{"compound": "free-standing (101) slab of tetragonal (P42/nmc) HfO2 with 6 cation layers", "system": "indices referred to a 3.6 × 3.6 × 5.2 Å cell, clean surfaces, 2 Lu substituting for Hf and 1 O vacancy per 45 Å² surface cell, dopants in the top cation layer", "method": "one-shot HSE06 on r2SCAN+rVV10 orbitals and geometries", "remark": "not checked against measurements; the doped film is only metastable", "solution energy (taking up bixbyite Lu2O3 and giving off monoclinic HfO2) [eV per Lu]": -0.583}
{"compound": "amorphous SiO2 bearing 2.1 trimethylsiloxy groups and 2.1 OH groups per nm²", "system": "etch step (*O)3Si(OH) + H2O(g) → (*O)2Si(OH)2 + *OH (H2O breaking the Si-O back bond), initial coordination shell of the reacting Si: 4 O at 1.60, 1.61, 1.62 and 1.65 Å, scissile bond 1.65 Å, supercell area 1.45 nm²", "method": "RPBE//r2SCAN+rVV10", "remark": "r2SCAN+rVV10 missed its lab check on barriers; a higher saddle may lie on the way; one patch of a glass that a learned potential made; one site of one small amorphous model", "intrinsic activation barrier (referenced to the adsorbed reactants) [eV]": 1.41, "E(TS) − E(separated reactants) [eV]": 1.41, "Ea (reverse) [eV]": 1.26}
{"compound": "amorphous-phase InGaZnO4", "system": "O atom (neighbours Zn at 1.97 Å (which has 4 O), Zn at 1.98 Å (4 O), In at 2.09 Å (5 O), Zn at 2.27 Å (4 O); 2.37 Å from the defect) at an O vacancy (charge 0; the missing O was bonded to 1 In and 3 Zn; nearest metals Zn at 1.7 Å, Zn at 1.9 Å, In at 2.0 Å, Zn at 2.5 Å and Ga at 3.5 Å), broadened by 1 eV, energy scale aligned to the experimental peak of ZnO", "method": "r2SCAN with half a core hole", "remark": "such values missed their lab check; a learned potential made the glass; it may ionize in a larger cell", "onset energy of the oxygen K-edge NEXAFS spectrum at the 0.25 Mb level [eV]": 531.38, "centroid energy of the O K-edge absorption spectrum between 528 and 548 eV [eV]": 538.32, "O K-edge XANES peak energy (peak 1 of 5) [eV]": 533.4, "position of the 2nd of 5 oxygen K-edge absorption peaks [eV]": 534.7, "energy of the 3rd of 5 absorption maxima at the oxygen K edge [eV]": 536.6, "energy position of peak 4 of 5 in the O K-edge X-ray absorption near-edge structure [eV]": 538.5}
{"compound": "Ru substituting for Al at the RuAl(110)/N-terminated TiN(111) coincidence interface", "system": "antisite coverage of 1 per 1.64 nm², lattice matching 13:21 (surface cells), θ = 11.3°, ε(TiN) = 1.7%, -1.2%", "method": "DFT-PBEsol", "remark": "not checked against measurements; an idealized interface, with no sites tried inside the TiN", "solute segregation energy to the energetically preferred site from a substitutional site in bulk RuAl (negative if bound) [eV]": -0.18}
{"compound": "hcp Ru (10-12)[1-210] symmetrical tilt grain boundary containing W", "system": "substitutional at Ru site, 5.84 solute atoms/nm²", "method": "r2SCAN + Landauer transport", "remark": "this method missed its lab check on pure metals' clean boundaries; may not be converged", "ΔγGB (specific resistance change from the clean GB) [fΩ m²]": 0.005, "specific resistance [fΩ m²]": 0.549, "average electron reflection coefficient [%]": 48.9, "Landauer conductance per unit cross-sectional area [×10¹⁵ S/m²]": 0.8902}
{"compound": "ordered Si0.5Ge0.5", "space_group": "F-43m", "system": "Ge primary knock-on atom (PKA), 4 Si nearest neighbours, 144-atom supercell at 0 K, initial velocity ~3° from [110] and 33° from the vector to one of those neighbours, aimed to pass 0.2 Å from the Ge atom 3.9 Å ahead", "method": "r2SCAN molecular dynamics", "maximum displacement of the primary knock-on atom after a recoil of 6.91 eV [Å]": 1.70, "maximum displacement of the primary knock-on atom after a recoil of 8.29 eV [Å]": 1.96, "maximum displacement of the primary knock-on atom after a recoil of 9.95 eV [Å]": 2.20, "maximum displacement of the primary knock-on atom after a recoil of 11.9 eV [Å]": 2.47, "maximum displacement of the primary knock-on atom after a recoil of 14.3 eV [Å]": 2.76, "maximum displacement of the primary knock-on atom after a recoil of 17.2 eV [Å]": 3.07}
{"compound": "monoclinic ZrO2", "space_group": "P21/c", "system": "defect pair of Zr-site Si and an O self-interstitial, charge -2, on the O site with 3 Zr at 2.05 to 2.16 Å, atom: Zr with 8 O at 2.05 to 2.36 Å, 1.9 Å from the defect", "method": "HSE06 ΔSCF on r2SCAN geometries", "remark": "such values missed their lab check, which had only other elements", "Zr 3d core-electron binding energy shift (ΔCEBE) relative to the pristine lattice [eV]": -0.50}
{"compound": "rhombohedral LaAlO3", "space_group": "R-3c", "system": "N on O's site, charge -1, atom: O with 2 Al at 1.89 to 1.92 Å and 4 La at 2.52 to 2.84 Å, 3.8 Å from the defect", "method": "HSE06 ΔSCF on r2SCAN geometries", "remark": "such values missed their lab check", "O 1s core-electron binding energy shift (ΔCEBE) relative to the pristine lattice [eV]": -0.19}